DFT results

PBEsol+DMFT run on Cr5Al in P4/mmm, (101) surface, 5.5 Å film finished: largest lasting moment of a d shell in the paramagnet = 4.505 μB, largest instantaneous moment of a d shell = 4.569 μB
PBEsol run on In2Al3P5 in C2 finished: lattice constant a = 12.56 Å, lattice constant b = 5.629 Å, lattice constant c = 8.881 Å, density = 3.477 g/cm³, mean distance to the nearest neighbour = 2.401 Å, β of the conventional cell = 134.9 °
DSH run on Mg3Zn4O7 in C2 finished: calculated widest gap near the Fermi level = 5.109 eV, calculated gap between filled and empty levels = 5.109 eV
WC run on Mo2Ru3Ni in P-6m2, W at the Mo position (W_{Mo}), 25% W substitution (remark: doubtful) finished: net spin moment of the cell = 0.001 μB, largest spin moment on one atom = 0.002 μB
MEAM (force field) run on hcp Ca(0001) slab, t_film = 9.6 Å finished: surface energy = 0.35 J/m2
MACE-MPA-0 (machine-learned potential) run on CoS2Cl2(001) slab in C2/m, t_film = 13.9 Å finished: surface energy = 0.18 J/m2
PBEsol+DMFT run on Mn3Ga(10-10) slab in P6_3/mmc, t_film = 13.2 Å (remark: not the ground state) finished: calculated band gap = 0.00 eV; vs measured: bulk Mn3Ga (tetragonal DO22, I4/mmm): band gap = 0 eV (a metal, no gap)
PBEsol run on WPd3Cu2(110) slab in P4/mmm, t_film = 7.8 Å finished: work function = 4.84 eV
HSE06 run on SrSeO4 in Cmcm, (100) surface, 11.2 Å film finished: calculated band gap = 6.03 eV
r2SCAN run on MgSnPb3Se5 in Cm finished: energy of formation = -0.76 eV/atom
PBEsol run on GdTlTe2 in R-3m finished: net moment = 1.75 μB/atom
HSE06 run on InAl3As3Sb in P1, neutral Al-site vacancy (V_{Al}) (next to 3 As and 1 Sb), 32-atom supercell finished: calculated widest gap near the Fermi level = 1.104 eV, calculated gap between filled and empty levels = 0.000 eV
HSEsol run on HgZnS2, slab model of the (11-20) surface, about 8 Å thick, orientation given in the ordered crystal's axes, with tellurium in place of the outermost sulfur finished: calculated smallest direct gap = 2.313 eV
PET-MAD-S 1.6 (machine-learned potential) run on Y2CuAs2 in P63/mmc, (11-20) surface, 4.1 Å film finished: surface energy = 1.18 J/m2
HSE06 run on YMgZn11 in P1, close pair finished: density of states within about 0.4 eV of the Fermi level = 0.202 states/eV per atom
MACE-MPA-0 (machine-learned potential) run on Y2Rh2Zn in C2/c finished: energy of formation = -0.76 eV/atom